DFT results

a-InGaZnO4 (cooling rate 270 K/ps), O atom (bonded to 2 In and 2 Zn; 2.69 Å from the defect) at an O vacancy holding one H (charge -1; as H on metal; the missing O was bonded to 1 In, 1 Ga and 2 Zn; nearest metals Zn at 1.7 Å, Zn at 1.8 Å, Ga at 1.8 Å, In at 2.6 Å and Zn at 3.3 Å) / r²SCAN (remark: not checked against measurements; a learned potential made the glass; it may ionize in a larger cell; metals trap two of the electrons, and in HSE06 such forms are almost never as stable as charge +1; without the cell's charged background, about 0.2 eV higher per unit of positive charge; with the core hole its sign may differ) / O 1s binding energy shift in the initial-state approximation, relative to the O mean in the pristine film: -0.40 eV / O 1s binding energy shift without final-state effects, relative to the same atom in the absence of the defect: 0.05 eV